First-principles data

amorphous InGaZnO4 (cooled at 270 K/ps), O atom (bonded to 2 In and 2 Zn; to 2 In and 1 Zn without the defect; 2.80 Å from the defect) at interstitial H (charge -1; as a hydroxyl; nearest metals Zn at 2.6 Å, In at 2.6 Å, In at 2.7 Å, Ga at 3.0 Å and In at 3.4 Å) / HSE06 on r2SCAN geometries (remark: such values missed their lab check; a learned potential made the glass; metals trap two of the electrons, and in HSE06 such forms are almost never as stable as charge +1) / ¹⁷O NMR quadrupolar coupling parameter C_Q 4.48 MHz
amorphous In-Ga-Zn-O (In:Ga:Zn = 3:1:2), O atom (bonded to 1 Ga and 3 Zn at 1.88 to 2.10 Å), melt-quench model no. 4, without defects / HSE06 on r2SCAN geometries (remark: such values missed their lab check; a learned potential made the glass; the sign means little, as η is near 1) / ¹⁷O NMR quadrupolar coupling parameter C_Q 3.27 MHz